Calculated properties

Calculations on CoPd3 in P4/nmm with r2SCAN yield a bulk modulus of 185 GPa. With PET-OMat-S (machine-learned potential), we obtain for W3Sn in Pm-3n a longitudinal speed of sound in a polycrystal of 4.666 km/s, a transverse speed of sound in a polycrystal of 2.362 km/s and an elastic Debye temperature of 306.2 K. Calculations on HgGa4As4Se in R3m (uniaxial strain ∥ [1-100]: +3.6%, transverse dimensions constant) with HSE06 yield a computed smallest direct gap of 0.672 eV, an energy relative to the unstrained cell of 11.11 meV/atom and a uniaxial stress, positive in tension of 4.191 GPa. With SevenNet-l3i5 (machine-learned potential), we obtain for CrRh2Ni9 in P4/mmm a shear modulus (Hill average) of 76.55 GPa, a Young's modulus (Hill average) of 204.1 GPa, an elastic constant C11 of 271.7 GPa, an elastic constant C12 of 168.0 GPa, an elastic constant C13 of 175.1 GPa and an elastic constant C33 of 257.9 GPa.